Tl2BaPaF8 (I-4m2)
functional: r²SCAN
μ_0M_s: 0.051 T

BaNbF₆ (C2/m, No. 12)
functional: r²SCAN
electric field gradient (EFG) V$_{zz}$ at barium nuclei: 8.70 ×10²¹ V/m²
η$_Q$(Ba): 0.55
absolute value of eQV_zz/h at the barium nucleus: 49.7 MHz
highest NQR transition frequency for Ba: 26.0 MHz
electric field gradient (EFG) V$_{zz}$ at niobium nuclei: 12.8 ×10²¹ V/m²
η$_Q$(Nb): 0.61

Ca$_2$NiAu$_3$Al$_4$ (P$\bar{4}$m2, tetragonal)
functional: r²SCAN
atomic volume: 19.2 Å3/atom

ordered K$_{1.5}$Li$_{0.5}$ZnF$_4$ (P$\bar{3}$m1, trigonal)
functional: r²SCAN
effective mass of electrons: 0.68 mₑ

Rb$_5$As$_2$I$_2$ (Cmce, orthorhombic)
functional: r2SCAN+rVV10
μ_0M_s: 0.032 T
electron spin polarisation at ε$_F$: -100 %

Ca$_3$MgZn$_3$ (P2$_1$/m, monoclinic)
functional: r²SCAN
orbital-resolved DOS at E$_F$ for Ca 3d (eV⁻¹ per Ca atom): 0.69
orbital-resolved DOS at E$_F$ for Zn 3d (eV⁻¹ per Zn atom): 0.006

Hf$_6$CuBi$_2$ (P$\bar{6}$2m, hexagonal)
functional: r²SCAN
DOS at E$_F$: 0.63 per eV per atom

K₂ThBr₄Cl₂ (C2/m, No. 12)
functional: r2SCAN+rVV10
electric field gradient (EFG) V$_{zz}$ at chlorine nuclei: 1.04 ×10²¹ V/m²
η$_Q$(Cl): 0.91
absolute value of eQV_zz/h at the chlorine nucleus: 2.06 MHz
highest NQR transition frequency for Cl: 1.16 MHz

Ca2CuRh3O8 (Cm)
functional: r²SCAN
Pugh ratio (K/G): 3.73
P-wave velocity V$_P$: 5.60 km s⁻¹
shear sound velocity: 2.49 km s⁻¹
mean sound velocity v$_m$: 2.81 km s⁻¹
Debye temperature: 359 K
glass limit of κ$_{lat}$: 1.1 W/(m·K)

Yb2GaPO6 (I4/m)
functional: r²SCAN
magnetic moment per atom: 0.03 μB per atom

Gd2Au2Sn (P4/mbm)
functional: r²SCAN
calculated band gap: 0.00 eV

WSeS (P-6m2)
functional: r2SCAN+rVV10
Bader partial charge averaged over W sites: 1.31 e
Bader partial charge averaged over Se sites: -0.57 e
Bader partial charge averaged over S sites: -0.74 e

Rb$_3$AcNp$_2$Te$_6$ (C2/m, monoclinic)
functional: HSE06
calculated band gap: 1.62 eV

Rb$_3$Au$_7$ (Cmmm, orthorhombic)
functional: r²SCAN
DOS at E$_F$: 0.21 per eV per atom

C$_{10}$H$_{10}$N$_2$O (P$\bar{1}$, triclinic)
functional: r2SCAN+rVV10
m$_e$* (4° from [100]): 2.1 mₑ
electron effective mass m$_e$* at 17° to [111]: 13 mₑ
electron effective mass m$_e$* at 9° to [01$\bar{1}$]: 22 mₑ

Ca$_6$Mg$_2$N (Fm$\bar{3}$m, cubic)
functional: r²SCAN
second-order elastic constant C$_{11}$: 36.9 GPa
second-order elastic constant C$_{12}$: 24.1 GPa
second-order elastic constant C$_{44}$: 26.0 GPa

La$_2$Ag$_7$Al$_3$ (P2/m, monoclinic)
functional: r²SCAN
DOS at E$_F$: 0.43 per eV per atom

K₂CeReO₆ (P4mm, No. 99)
functional: r2SCAN+U
effective hole mass parallel to the ab plane: 0.70 mₑ
m*$_h$,∥c: 23 mₑ

Sc2MnSi2 (P4/mbm)
functional: r²SCAN
unscreened Drude plasma energy: 2.69 eV
ħω of the lowest plasmon: 16.49 eV
α$_s$ (opaque sample): 49 %
luminous transmittance T$_{lum}$ for a 10 nm thin film: 30 %
hyperbolic bandwidth: 0.00 eV
average imaginary part of the interband relative permittivity (800–2500 nm): 31

AuSbS$_2$ (P$\bar{1}$, triclinic)
functional: r2SCAN+rVV10
VBM-referenced center of mass of the occupied S 3p partial DOS: -2.94 eV

BiCm3O3 (C2/m)
functional: r²SCAN
atomic volume: 20.5 Å3/atom

CsCuAlF$_6$ (Pnma, orthorhombic)
functional: r²SCAN
magnetic moment per atom: 0.00 μB per atom

Ca3C3Br2 (Cmcm)
functional: r²SCAN
energy above hull (E$_{hull}$): 0.0 meV per atom
cohesive energy: 5.03 eV/atom
ρ: 3.29 g/cc

Mo(SO$_4$)$_2$ (P$\bar{1}$, triclinic)
functional: r2SCAN+U+rVV10
μ_0M_s: 0.16 T